## bare TiN(100), reaction SiH3* → SiH2* + H* (further dissociation; following SiH3(NiPr2) → SiH3* + NiPr2*; the grafted Si is bonded to no atom of the surface), 1.16 nm² cell
r²SCAN+rVV10 results
TS bond length of the Si–H bond that is cleaved: 3.51 Å
lower bound on the TS imaginary frequency: 345 cm^-1